| compound | symmetry | theory | r2SCAN gap with the coupling [eV] | experimental value |
|---|---|---|---|---|
| GeSe₂ | Fdd2 | r2SCAN+SOC | 1.84 | GeSe2 (amorphous, glass): optical gap 2.24 eV (approximate) |
| C₂H₃ON₅ | P2₁/m | r2SCAN+SOC | 4.00 | - |
| Rb2Te2O7 | Pbam | r2SCAN+SOC | 1.56 | - |
| C₄H₁₄Na₂O₉S₄ | Pc | r2SCAN+SOC | 4.37 | - |
| ScVN₂ | P6₃/mmc | r2SCAN+SOC | 0.00 | - |
| Mo₂O₃(PO₄)₂ | Pnma | r2SCAN+SOC | 2.09 | - |
| YbH2 | Pnma | r2SCAN+SOC | 0.15 | - |
| Y₂Ge₂O₇ | C2/m | r2SCAN+SOC | 4.77 | - |
| InOBr | Pmmn | r2SCAN+SOC | 2.62 | - |
| mixed-valence perovskite CsAuBr₃ | - | r2SCAN+SOC | 0.41 | band gap 1.6 eV |
| Sr₃Ca₃As₄P₂ | P6̄2m | r2SCAN+SOC | 0.35 | - |
| CeSnBr₆ | C2/m | r2SCAN+SOC | 0.50 | - |
| SrY₂F₈ | C2 | r2SCAN+SOC | 7.48 | - |
| ReCl₃ | R3̄m | r2SCAN+SOC | 0.97 | - |
| PbInO(AsO4) | C2/c | r2SCAN+SOC | 3.73 | - |
| KLiSiAs₂ | C2/m | r2SCAN+SOC | 0.23 | - |
| Ba₄MgSi₂N₆ | Fddd | r2SCAN+SOC | 1.93 | - |
| Bi₄SiSe₇ | P3̄m1 | r2SCAN+SOC | 0.12 | - |
| Li₂GaAlS₄ | I4̄ | r2SCAN+SOC | 3.99 | - |
| Ba₄ZrTi₃O₁₂ | I4mm | r2SCAN+SOC | 2.47 | - |
| Y₂TeSeS | C2/m | r2SCAN+SOC | 2.05 | - |
| Rb₂RaCd₂O₄ | C2/m | r2SCAN+SOC | 1.51 | - |
| La₂ScAlO₆ | P2₁/c | r2SCAN+SOC | 4.84 | - |
| AgMgGaTe3 | Cm | r2SCAN+SOC | 0.57 | - |